Computed values

cubic ScAlO$_{3}$ [Pm$\bar{3}$m]
functional: evGW0
calculated energy band gap: 3.8 eV